First-principles data

| crystal | symmetry | system | functional | remark | substitution energy E_sub [eV] |
|---|---|---|---|---|---|
| Mg₃Sc₂Ru | #123 | Cd-for-Mg substitution (next to 12 Mg), site fraction 1/27 | r2SCAN | - | -0.26 |
| MoP | P3m1 | Mg substituting for Mo, 1 in 18 | PET-MAD-S 1.6 (machine-learned potential) | - | 1.11 |
| V₅S₄ | #87 | Sb-for-vanadium substitution (12-fold site), site fraction 1/15 | SG4 | doubtful: it includes the strain energy of another functional's geometry | 4.15 |
| Ti₃Co₂Au₃ | #189 | Cu-for-Au substitution, site fraction 1/9 | BEEF-vdW | doubtful: it includes the strain energy of another functional's geometry | 0.34 |
| SnGe₄ | #8 | Al-for-Sn substitution (site 1 of 2), site fraction 1/6 | PBEsol | - | 0.08 |
| chalcopyrite CuInSe₂ | - | Li-for-In substitution, site fraction 1/10 | SevenNet-0 (machine-learned potential) | - | -0.57 |
| ε-InSe | P-6m2 | Au substituting for Se (site 1 of 2), 1 in 16 | vdW-DF-C09 | doubtful: it includes the strain energy of another functional's geometry | 2.36 |
| C15 NbCo₂ | - | Ga-for-Co substitution, site fraction 1/16 | PBEsol | - | -0.63 |
| Ti₂AlN | #194 | P-for-N substitution, site fraction 1/8 | r2SCAN | - | 3.57 |
| 1T-TiS2 | P-3m1 | Sb substituting for Ti, 1 in 9 | MS0 | doubtful: it includes the strain energy of another functional's geometry | 4.17 |
| Pt₃AgCu₈ | #47 | Cd-for-Cu substitution (site 4 of 5), site fraction 1/32 | r2SCAN | - | -0.04 |
| Pd4Ni2Ge2Si | Amm2 | Au substituting for Pd (site 1 of 3), 1 in 16 | r2SCAN+rVV10+SOC | doubtful: it includes the strain energy of another functional's geometry | 0.96 |
| CoSn₂ | #140 | Ge-for-Co substitution, site fraction 1/8 | PBEsol | - | 1.50 |
| CuO | #131 | S-for-O substitution, site fraction 1/16 | PBEsol | doubtful: a missing or small moment may come from starting with too little spin, or none | 1.45 |
| HP2-SiS₂ | - | Ru-for-Si substitution (site 1 of 3), site fraction 1/12 | optB88-vdW | doubtful: it includes the strain energy of another functional's geometry | 2.46 |
| Sc₄GeTe₃ | #65 | In-for-Ge substitution, site fraction 1/4 | r2SCAN | - | 1.55 |
| AgGa2Se4 | P-42m | Cd substituting for Ag, 1 in 4 | PBEsol | - | -1.15 |
| Y8GaSe4S3 | R-3m | I substituting for Se (site 2 of 2), 1 in 8 | r2SCAN | - | 2.36 |
| HfGeSi₂O₈ | #35 | S-for-O substitution (next to 1 Ge, 1 Hf and 1 Si), site fraction 1/16 | optB88-vdW | doubtful: it includes the strain energy of another functional's geometry | 4.70 |
| Sn₃Ge₃Si₂ | #6 | P-for-Sn substitution (next to 2 Ge, 1 Si and 1 Sn), site fraction 1/12 | HSE06 | - | 0.23 |
| Cd₆HgSe₇ | #160 | Mg-for-Cd substitution (site 4 of 6), site fraction 1/18 | PBEsol | doubtful: it relaxed to a cell whose proportions differ from the given one's by over 8% | -1.27 |
| Au₃Sn₂Sb₂ | #12 | Ag-for-Au substitution (7-fold site), site fraction 1/12 | MS1 | doubtful: it includes the strain energy of another functional's geometry | 0.57 |
| Ag₆GeSO₈ | #141 | Pb-for-Ag substitution (4-fold site), site fraction 1/12 | r2SCAN+rVV10 | - | -1.42 |
| ScZrTe | P4/nmm | W substituting for Sc, 1 in 8 | HSE06 | - | 3.89 |
| BaRh4Si4 | I4/m | Ge substituting for Si, 1 in 12 | r2SCAN | - | 0.65 |
| eulytite (Bi₄Si₃O₁₂) | - | Sc-for-Bi substitution, site fraction 1/8 | HSE06 | - | -5.56 |
| CsRb3K2As2 | P3m1 | Ba substituting for Cs, 1 in 4 | r2SCAN | - | -0.44 |
| Ti₈C₅ | #166 | Pt-for-Ti substitution (3-fold site), site fraction 1/16 | optB88-vdW | doubtful: it includes the strain energy of another functional's geometry | 0.96 |
| Sc4SiTe3 | I4/mmm | Ni substituting for Si, 1 in 4 | HSE06 | - | 1.15 |
| Sr₂Pd₃InGe₄ | #21 | Si-for-Ge substitution (site 2 of 3), site fraction 1/12 | r2SCAN | - | -0.06 |
| Sr2SnO4 | Cmce | Ta substituting for Sn, 1 in 4 | HSE06 | doubtful: it includes the strain energy of another functional's geometry | -2.57 |
| Pt₃Al | #127 | Sn-for-Al substitution, site fraction 1/8 | r2SCAN+SOC | doubtful: it includes the strain energy of another functional's geometry | 1.70 |